Computed values

Al2Ba2Mg15(10-11) surface (space group R-3m), same orientation, cut at a different position by r2SCAN+rVV10 -> surface energy 0.78 J/m2